DFT results

We ran GGA-PBEsol on Sn3Ge3P7N (P-6) and found that its volume is 25 Å³/atom.